At the MACE-MPA-0 (machine-learned potential) level, MgHgZnS$_{3}$ in P3m1 (remark: without LO-TO splitting) shows a highest zone-center phonon of 345 cm⁻¹. In the lab, unstrained KInP2S7 (phase not stated) shows a density of 2.686 g/cm³ (single crystal, calculated from X-ray cell). At the DFT-PBEsol level, KInP$_{2}$S$_{7}$ in C2 (under biaxial strain of -2.25% in the (001) plane) shows a density of 2.712 g/cm³, a mean distance to the nearest neighbour of 2.196 Å and a strain normal to the (001) plane of 3.774 %. At the DFT-PBEsol level, Y2Sc2AlN5 in R-3m (remark: doubtful: the gap is so narrow that the bands may be crossed or inverted) shows a calculated smallest direct gap of 1.066 eV. According to MACE-MPA-0 (machine-learned potential), MnVPAs in P3m1 has a formation energy of -0.50 eV per atom. At the PET-OMat-S (machine-learned potential) level, RuPb2TaO6 in Fm-3m shows a shear modulus (Hill average) of 62.63 GPa, a Young's modulus (Hill average) of 168.1 GPa, an elastic constant C11 of 289.6 GPa, an elastic constant C12 of 120.7 GPa and an elastic constant C44 of 51.18 GPa. At the DFT-r2SCAN level, Fe2PtPd in Pmm2 (remark: doubtful: it includes the strain energy of another functional's geometry) shows a formation energy of -0.20 eV per atom. According to TPSS, Ag$_{4}$Sn in Ccce (remark: doubtful: it includes the strain energy of another functional's geometry) has a formation energy of 0.13 eV per atom. At the DFT-PBE level, Hf$_{3}$Si$_{2}$ in P6$_{3}$/mmc shows a density of states within about 0.2 eV of the Fermi level of 0.569 states/eV per atom. At the Tersoff (force field) level, ordered Si$_{0.5}$Ge$_{0.5}$ in P$\bar{6}$m2 (under biaxial strain of +0.8% in the (0001) plane) shows an energy relative to the unstrained cell of 1.683 meV/atom and a mean in-plane stress, positive in tension of 1.565 GPa. At the DFT-PBEsol level, CoPdGe$_{2}$ in Pmn2$_{1}$ (-1.5% axial strain in the [100] direction) shows a lattice constant a of 3.351 Å, a lattice constant b of 5.539 Å, a lattice constant c of 6.128 Å, a density of 9.069 g/cm³, a mean distance to the nearest neighbour of 2.380 Å and a shortest distance from Pd to its first shell of neighbours of 2.377 Å. At the MACE-MPA-0 (machine-learned potential) level, ordered Sn$_{0.25}$Ge$_{0.75}$ in R3m (-0.5% axial strain in the [11$\bar{2}$0] direction) shows a volume of 26.1 Å³ per atom. At the DFT-PBE level, IrCoAl$_{2}$ in P4/mmm shows a magnetic moment of 0.07 μB per atom. According to DFT (LDA), MgGeO2 in P4mm (remark: doubtful) has a hole mass (harmonic mean over directions) of 1.606 m_e. According to DFT-r2SCAN, PbAl$_{7}$ in P4/mmm has a bulk modulus of 68 GPa. At the GLLB-SC level, BeCd$_{2}$HgTe$_{4}$ in Pmm2 shows a hole mass (harmonic mean over directions) of 0.217 m_e. According to DFT-PBE, M'-yttrium tantalate in P2/c (under biaxial strain of +1.6% in the (001) plane) has a static dielectric constant of 22.7. According to DFT-PBEsol, CoMnV$_{2}$O$_{7}$ in C2 has a formation energy of -1.93 eV per atom. According to PET-OMat-S (machine-learned potential), FePd$_{3}$Cu$_{3}$Al in P$\bar{4}$m2 (under biaxial strain of +0.8% in the (001) plane) has an energy relative to the unstrained cell of 0.833 meV/atom and a mean in-plane stress, positive in tension of 1.205 GPa. At the HSE03 level, ordered Sn$_{0.5}$Ge$_{0.5}$O$_{2}$ in Pnc2 shows a calculated band gap of 2.42 eV. At the DFT-HSE06 level, HfZrO4 in P21 shows a calculated smallest direct gap of 5.900 eV. At the rev-vdW-DF2 level, Mn$_{2}$Sb$_{2}$O$_{5}$ in P$\bar{3}$m1 (4.5 GPa) shows a calculated band gap of 0.00 eV. According to PBE+rVV10L, CdZnPt2F12 in P-1 (remark: doubtful: it includes the strain energy of another functional's geometry) has a formation energy of -1.72 eV per atom. According to PET-OMAD-S (machine-learned potential), VTaSiGe in Pmmm has a formation energy of -0.22 eV per atom. According to GLLB-SC, Mg$_{5}$ZnO$_{6}$ in C2/m has a calculated smallest direct gap of 6.346 eV.